Computed values

We ran r²SCAN+rVV10 on lithium lead chloride (LiPbCl3) (space group Cmcm, no. 63) and found that its bulk elastic modulus is 38 GPa.